Computed values

With r2SCAN+rVV10, we obtain for trimethylaluminium adsorbed on clean Cu(111) surface (0.88 nm² cell) a shortest adsorbate–surface Al–Cu distance (Al of the adsorbate, Cu of the surface) of 2.52 Å, a shortest adsorbate–surface C–Cu distance (C of the adsorbate, Cu of the surface) of 2.20 Å and a max. Δd/d_0 of the molecule's Al-C bonds on adsorption of 9 %.